Simulation summary

Formula  Symmetry  System  Theory  ¹⁴N isotropic hyperfine coupling constant [MHz]  Dipolar hyperfine coupling T of ¹⁴N (A∥ = A<sub>iso</sub> + 2T) [MHz]  ¹⁴N nuclear quadrupole coupling constant [MHz]  ∫(ρ↑ − ρ↓) dV over the atom's Voronoi cell [electrons]
wurtzite aluminum nitride  P6<sub>3</sub>mc  Ca-Ca pair (Ca<sub>Al</sub>–Ca<sub>Al</sub>), charge -1, spin 1/2, about Cs symmetry, nucleus: N with 4 Al at 1.87 to 1.91 Å, 2.83 Å from the atom with the most spin, mean of 2 alike  PBEsol on HSE06 geometries  2.48  3.11  0.17  0.057
h-boron nitride  -  Si-Mg pair (Si<sub>B</sub>–Mg<sub>B</sub>), at the measured lattice, charge +1, spin 1/2, about C1 symmetry, nucleus: N with 3 B at 1.43 to 1.45 Å, 2.39 Å from the atom with the most spin  DD-PBE0 on HSE06 geometries  8.59  2.67  0.22  0.043